First-principles data

According to r2SCAN, Sc2CoInC in P4/mmm has a largest sphere-integrated spin magnetic moment of 1.69 μ_B.

According to r2SCAN+rVV10, monoclinic K2CaNpSe4 in P2/m has a net magnetic moment μ of 0.38 μ_B/atom.

According to r2SCAN, orthorhombic HfNbSi2 in Pmc21 has an abs(C_Q) for Nb of 28.8 MHz and a highest Nb NQR frequency of 4.64 MHz.

According to r2SCAN+U, orthorhombic Ni5MnO4(BO3)2 in Pmc21 has a slope of ln(magnetic moment) vs. ln(volume) of 0.26 and a bulk modulus (K) of 188 GPa.

According to r2SCAN, cubic NiInGa in F-43m has a volume-specific absorption cross-section σ_abs/V of a small sphere in H₂O (400–700 nm) of 15 μm²/μm³ and a volume-specific absorption cross-section σ_abs/V of a small sphere in H₂O (700–1350 nm) of 4.7 μm²/μm³.

At the r2SCAN level, orthorhombic ScZrIr2Ga4 in Amm2 shows a CIE L* of 76, a CIELAB a* (+ red, − green) of 5, a CIELAB b* of 3 and a metric chroma C*_ab of 6.

According to r2SCAN, hexagonal Hf3Zr2Ge3 in P63/mcm has a ⟨ε_2^inter⟩ (800–2500 nm) of 27.

According to r2SCAN, Ca2AuIn3 in Pmm2 has a real part of the relative permittivity at 633 nm of -8.9 and an imaginary dielectric function ε_2(633 nm) of 22.

According to r2SCAN+U, tetragonal Ni2TeO6 in P42/mnm has a mean atoms-in-molecules (AIM) charge on Ni of 1.53 e, a mean atoms-in-molecules (AIM) charge on Te of 3.42 e and a mean atoms-in-molecules (AIM) charge on O of -1.08 e.

At the r2SCAN level, tetragonal Ti4Ni15Sb in P4/mmm shows an imaginary part of the interband dielectric function at 0.5 eV of 29, an imaginary part of the interband dielectric function at 0.75 eV of 43, an imaginary part of the interband dielectric function at 1 eV of 34, an imaginary part of the interband dielectric function at 1.25 eV of 49, an imaginary part of the interband dielectric function at 1.5 eV of 53 and an imaginary part of the interband dielectric function at 2 eV of 40.

According to GW (G0W0@r2SCAN), rhombohedral K5CuSb2 in R-3m has a calculated E_g of 1.84 eV.

At the r2SCAN level, monoclinic YFeGe2 in P21/m shows a stiffness matrix element C11 of 163 GPa, a stiffness matrix element C12 of 64.4 GPa, a stiffness matrix element C13 of 59.1 GPa, a stiffness matrix element C22 of 146 GPa, a stiffness matrix element C23 of 68.1 GPa and a stiffness matrix element C33 of 155 GPa.

At the r2SCAN level, orthorhombic Y2CuGaGe2 in Pmm2 shows a 4p-projected electron count per Ga site in the occupied bands of 2.3, an occupied Ga 4p band centre relative to E_F of -3.74 eV, a 4s-projected electron count per Ge site in the occupied bands of 1.3, an occupied Ge 4s band centre relative to E_F of -9.25 eV, a 4p-projected electron count per Ge site in the occupied bands of 3.2 and an occupied Ge 4p band centre relative to E_F of -3.09 eV.

At the r2SCAN level, monoclinic LaSbO in C2/m shows a dip position in the reflection spectrum of 600 nm and a reflectance at the local minimum of the reflection spectrum of 27 %.

According to r2SCAN, SrScPt in P4/nmm has a ΔH_f of -0.89 eV per atom.

At the r2SCAN+rVV10 level, Ca3Bi2Te6 in R-3m shows a G of 21.4 GPa, a Young's modulus of elasticity of 53.1 GPa, a lateral contraction ratio ν of 0.24, a crystallographic density D_x of 5.88 g cm⁻³, a bulk modulus (K) of 33.0 GPa and a universal anisotropy of 1.1.

At the r2SCAN level, cubic ScZrFe2 in Fm-3m (remark: With all its spins parallel, the crystal lies 5.4 meV per spin above this order in r2SCAN, which is far more than in the model. So its spins don't follow the model, and none of these values can be relied on) shows a Curie–Weiss θ of 1260 K.

According to r2SCAN, Sr2CaMg3Sn4 in P-4m2 has a CIE L* of 75, a CIELAB a* (+ red, − green) of -1, a CIELAB b* of -4 and a metric chroma C*_ab of 4.

At the r2SCAN level, tetragonal Ca4MgZn5 in P4/mmm shows a nearest-neighbour spacing d(Zn–Zn) of 2.83 Å, a minimum Mg–Zn interatomic distance of 2.90 Å and a minimum Ca–Zn interatomic distance of 3.14 Å.

According to r2SCAN+rVV10, α-K2ZnBr4 has a minimum Zn–Br interatomic distance of 2.39 Å and a minimum K–Br interatomic distance of 3.24 Å.

According to r2SCAN, orthorhombic Ca2Co2SiC in Immm has a dip position in the reflection spectrum of 570 nm and a reflectance at the local minimum of the reflection spectrum of 42 %.

At the r2SCAN+rVV10 level, CaLa4As5 in Immm shows a mean Bader basin volume V_Bader of Ca of 14.8 Å³, a mean Bader basin volume V_Bader of La of 22.9 Å³ and a mean Bader basin volume V_Bader of As of 36.7 Å³.

At the r2SCAN level, tetragonal CaAgZn3 in I4mm shows a ρλ along the worst axis of 12.9 ×10⁻¹⁶ Ω m².

At the r2SCAN+rVV10 level, rhombohedral BaSn2Bi2 in R-3m shows a ΔH_f of -0.42 eV per atom.